r²SCAN run on nickel monoaluminide (NiAl) [Pm-3m], under uniaxial tension along [100], all other stress components relaxed finished: [010] lateral strain at a longitudinal tensile strain of 30% = -9.6 %, [010] lateral strain at a longitudinal tensile strain of 32.5% = -9.9 %, [010] lateral strain at a longitudinal tensile strain of 35% = -10.2 %, [010] lateral strain at a longitudinal tensile strain of 37.5% = -10.4 %
r²SCAN run on indium phosphide (InP) [F-43m], relaxed [111] tensile loading at a fixed hydrostatic pressure of 4 GPa, with the pressurized crystal as the stress and strain reference finished: lateral strain ε_lat normal to the plane containing the load axis and [1-10] at 15% longitudinal tensile strain = -2.9 %
r²SCAN run on copper (Cu) [Fm-3m], relaxed [111] tensile loading at a fixed hydrostatic pressure of 8 GPa, with the pressurized crystal as the stress and strain reference (remark: past the first instability in r2SCAN) finished: [1-10] lateral strain at a longitudinal tensile strain of 12.5% = -2.3 %, [1-10] lateral strain at a longitudinal tensile strain of 15% = -2.6 %, [1-10] lateral strain at a longitudinal tensile strain of 17.5% = -2.8 %, [1-10] lateral strain at a longitudinal tensile strain of 20% = -3.0 %, [1-10] lateral strain at a longitudinal tensile strain of 22.5% = -3.2 %, [1-10] lateral strain at a longitudinal tensile strain of 25% = -3.4 %
r²SCAN run on molybdenum disilicide (MoSi2) [I4/mmm], C11b structure, uniaxial tension along [110], all other stress components relaxed finished: [001] lateral strain at a longitudinal tensile strain of 1% = -0.1 %, [001] lateral strain at a longitudinal tensile strain of 2.5% = -0.3 %, [001] lateral strain at a longitudinal tensile strain of 5% = -0.6 %, [001] lateral strain at a longitudinal tensile strain of 7.5% = -0.8 %, [001] lateral strain at a longitudinal tensile strain of 10% = -1.0 %
r²SCAN run on tantalum nitride (TaN) [P-6m2], isostructural with WC, tensile axis [0001], superposed isotropic pressure held at 4 GPa, remaining stresses relaxed, stress and strain with respect to the hydrostatically compressed crystal finished: [2-1-10] lateral strain at a longitudinal tensile strain of 15% = -1.7 %
r²SCAN run on gallium arsenide (GaAs) [F-43m], stretched along [100] with all other stress components relaxed to a constant 2 GPa hydrostatic tension, stress and strain in excess of their hydrostatic values finished: lateral strain ε_lat normal to the plane containing the load axis and [010] at 15% longitudinal tensile strain = -2.7 %, lateral strain ε_lat normal to the plane containing the load axis and [010] at 17.5% longitudinal tensile strain = -2.9 %, lateral strain ε_lat normal to the plane containing the load axis and [010] at 20% longitudinal tensile strain = -3.1 %, lateral strain ε_lat normal to the plane containing the load axis and [010] at 22.5% longitudinal tensile strain = -3.3 %, lateral strain ε_lat normal to the plane containing the load axis and [010] at 25% longitudinal tensile strain = -3.4 %, lateral strain ε_lat normal to the plane containing the load axis and [010] at 27.5% longitudinal tensile strain = -3.7 %
r²SCAN run on Si [Fd-3m], under a constant hydrostatic pressure of 4 GPa, in tension along [100], other stresses relaxed, stress and strain counted from the hydrostatic state finished: lateral strain ε_lat normal to the plane containing the load axis and [010] at 1% longitudinal tensile strain = -0.3 %, lateral strain ε_lat normal to the plane containing the load axis and [010] at 2.5% longitudinal tensile strain = -0.7 %, lateral strain ε_lat normal to the plane containing the load axis and [010] at 5% longitudinal tensile strain = -1.4 %, lateral strain ε_lat normal to the plane containing the load axis and [010] at 7.5% longitudinal tensile strain = -1.9 %, lateral strain ε_lat normal to the plane containing the load axis and [010] at 10% longitudinal tensile strain = -2.5 %, lateral strain ε_lat normal to the plane containing the load axis and [010] at 12.5% longitudinal tensile strain = -2.9 %
r²SCAN run on silica (SiO2) [P3_121], alpha-quartz form, [10-10] tensile test, cell otherwise relaxed finished: lateral strain ε_lat normal to the plane containing the load axis and [-12-10] at 42.5% longitudinal tensile strain = -22.3 %, lateral strain ε_lat normal to the plane containing the load axis and [-12-10] at 43.8% longitudinal tensile strain = -22.7 %